[HSE06] GaAs, As_Ga-Be_Ga pair, charge 0, spin 1/2, about Cs symmetry, nucleus: As with 1 Be at 2.29 Å, 2 Ga at 2.47 Å and 1 As at 2.54 Å, 4.31 Å from the atom with the most spin: ⁷⁵As NQCC = 154 MHz, η = 0.55, Voronoi spin population of the atom = 0.177 electrons, local s-channel spin population (PAW-sphere projection) = 0.006 electrons, Np↑ − Np↓ in the atom's PAW sphere = 0.093 electrons
[PBEsol on HSE06 geometries] GaN, As_N-Ca_Ga pair, charge +2, spin 1/2, about C1 symmetry, nucleus: As with 1 N at 1.88 Å and 2 Ga at 2.36 to 2.38 Å, part of the defect and with the most spin: ⁷⁵As NQCC = -198 MHz, Voronoi spin population of the atom = 0.356 electrons
[HSE06] 4H-SiC (P6₃mc, No. 186), As_Si-B_C pair, 4H polytype, charge +1, spin 1/2, on the quasi-cubic site of C and the quasi-cubic site of Si, about C1 symmetry, nucleus: As with 3 C at 1.93 Å and 1 B at 1.94 Å, part of the defect, 1.94 Å from the atom with the most spin (remark: probably depends on the cell's size): ⁷⁵As NQCC = -104 MHz, η = 0.07, Voronoi spin population of the atom = -0.001 electrons, local s-channel spin population (PAW-sphere projection) = -0.002 electrons, Np↑ − Np↓ in the atom's PAW sphere = -0.008 electrons, integrated d spin density inside the atomic PAW sphere = 0.006 electrons